Computed values

Calculations on a (110)-oriented surface of Ir4Pt intermetallic (space group I4/m, tetragonal) (8.6 Å slab) with PET-MAD-S 1.6 (machine-learned potential) yield a surface energy per unit area of 3.08 J/m^2.
With vdW-DF-cx, we obtain for a (10-10)-oriented surface of hexagonal gallium nitride (11.2 Å slab) (remark: doubtful: it includes the strain energy of another functional's geometry) a surface energy per unit area of 1.87 J/m^2.
Calculations on Ga substituting for Si (site 2 of 2) in SnSi3O8 (space group C2) (1 in 6) with SevenNet-0+D3(BJ) (machine-learned potential) yield a ΔE_sub of 5.32 eV.
With HSE06@PBE, we obtain for a (11-20)-oriented surface of ordered InP0.5As0.5 (space group P3m1, trigonal) (8.4 Å slab) an EA of 3.70 eV.
Calculations on a nanosheet of Sn2GeSe6 (space group C2/m, monoclinic) (1L) with PBE+D3(BJ) yield a VBM depth below vacuum of 5.78 eV.
Calculations on NbGa3 (space group I4/mmm) with PBE yield a formation enthalpy of -0.32 eV per atom.
Calculations on TaNbMo2Al12 intermetallic (space group Pmmm, orthorhombic) with LAK (remark: doubtful: the cells may differ in a second way, such as a distortion that only some of them made, so their differences needn't come from the stated change) yield an electronic DOS in a window of about ±0.4 eV centered on the Fermi energy of 0.355 states/eV per atom.
With rev-vdW-DF2, we obtain for a (110)-oriented surface of tin silicide SnSi2 (space group Imma, orthorhombic) (H-terminated 5.8 Å slab) (remark: doubtful: it includes the strain energy of another functional's geometry) an E_surf with the bulk solid and H2 molecules as reference states of 0.240 J/m^2.
Calculations on a sheet of HfS3 (space group P21/m) (2 layers) with HSE06@PBE yield an EA of 4.43 eV.
Calculations on a substitutional platinum atom (PtAg) (site 1 of 2) in 4H-silver (space group P63/mmc, hexagonal) (with 2.78% platinum) with PBE (remark: doubtful) yield an electronic DOS in a window of about ±0.4 eV centered on the Fermi energy of 0.293 states/eV per atom.
With PET-OMAD-S (machine-learned potential), we obtain for a (100)-oriented surface of gallium indium aluminum nitride GaInAlN3 (space group C2/m, monoclinic) (7.5 Å slab) a surface energy per unit area of 2.03 J/m^2.
Calculations on the indium aluminum arsenide InAl5As6 (space group P3m1, trigonal) with PBEsol yield a formation enthalpy of -0.38 eV per atom.